In8As3Sb5 (P-1)
functional: PET-OMAD-S (machine-learned potential)
bulk modulus B<sub>0</sub>: 55 GPa

Ba<sub>3</sub>RaTe<sub>4</sub> (Pm-3m)
functional: r²SCAN
bulk modulus B<sub>0</sub>: 30 GPa